SrBi2Ta2O9 (Aea2)
functional: r²SCAN
hydrostatic bulk modulus: 68.5 GPa

Sr₂InReN₄ (P-1, #2)
functional: r²SCAN
mean Bader charge (Sr): 1.54 e
mean Bader charge (In): 0.59 e
mean Bader charge (Re): 2.21 e
mean Bader charge (N): -1.47 e

CsYVCl₆ (P312, #149)
functional: r²SCAN+U+rVV10
mean Bader charge (Cs): 0.90 e
mean Bader charge (Y): 2.18 e
mean Bader charge (V): 1.45 e
mean Bader charge (Cl): -0.76 e

La2FeC2 (C2/m)
functional: r²SCAN
plasma frequency: 1.68 eV
rms Fermi velocity: 2.35 ×10⁵ m/s
resistivity times mean free path: 45.0 ×10⁻¹⁶ Ω m²
lowest plasma frequency: 1.16 eV
highest plasma frequency: 2.31 eV
resistivity times mean free path along best axis: 25.3 ×10⁻¹⁶ Ω m²

Sr₂EuCu₂NbO₈ (I4/mcm, #140)
functional: r²SCAN
calculated band gap: 0.21 eV

FeTe₂ (Pa-3, #205)
functional: r²SCAN
sizes of spin moments (with spin-orbit coupling, Fe): 3.17 μB

Mo₉Ni₇P₆ (P-1, #2)
functional: r²SCAN
electrons per atom (filled shells, Mo 4d): 5.4
band centre from the Fermi level (filled shells, Mo 4d): -3.25 eV
electrons per atom (filled shells, Ni 3d): 8.8
band centre from the Fermi level (filled shells, Ni 3d): -2.47 eV
electrons per atom (filled shells, P 3p): 3.5
band centre from the Fermi level (filled shells, P 3p): -6.01 eV

V₂CoPtH (P4/mmm, #123)
functional: r²SCAN
volume: 10.8 Å³ per atom